Crystal	Space group	Theory	Remark	Formation energy [eV/atom]
La3RuZn2	P4/mmm, tetragonal	r²SCAN	-	-0.25
MnAlPb	I4mm	WC	-	0.29
HfPb2GeO8	Immm, orthorhombic	r²SCAN	-	-1.80
TiGeSi	C2/m, monoclinic	r²SCAN	-	-0.26
Rb2NaLiZn2Se4	C222	r²SCAN	-	-1.17
MoVS3Se	P3m1	HSE06+D3(BJ)	-	-1.02
BiSbV2O8	P2	LAK	doubtful: it includes the strain energy of another functional's geometry	-2.16
AuCuIn4	I422, tetragonal	DFT-LDA	doubtful: it includes the strain energy of another functional's geometry	-0.09
La3Mg2Ga	P-3m1, trigonal	HSE	-	-0.32
Sr2PdAg	P4/mmm, tetragonal	HSE	-	-0.44
chalcopyrite magnesium silicon arsenide	I-42d, tetragonal	DFT-LDA	-	-0.30
In2Sc3N5	C2/m, monoclinic	WC	doubtful: it includes the strain energy of another functional's geometry	-1.16
bismuth orthoniobate	C2/c, monoclinic	MS1	doubtful: it includes the strain energy of another functional's geometry	-2.17
SrGeNb2O8	C2/m, monoclinic	HSE	-	-2.53
HfW5Ga2	P-4m2, tetragonal	DFT-LDA	-	-0.01
Sr2AgAs	R-3m	HSE	-	-0.76
Sc3ZrSn2	P-4m2, tetragonal	vdW-DF3-opt1	doubtful: it includes the strain energy of another functional's geometry	-0.60
TiSi2S6	P-31m, trigonal	MS1	-	-0.62
Cu2HgZrSe2Te2	Fmm2	HSE	doubtful: it includes the strain energy of another functional's geometry	-0.55
BaSrN6Cl2	Pm, monoclinic	DFT-LDA	doubtful: it includes the strain energy of another functional's geometry	-1.18
Ga3P2As	C222	r²SCAN+SOC	-	-0.50
CaTlSeI	R3m, rhombohedral	RPA@r²SCAN	-	-1.51
Mg2LaCuP3	P63/mmc	HSE	-	-0.79
CaLaPt2As2	P-3m1, trigonal	HSE	-	-1.35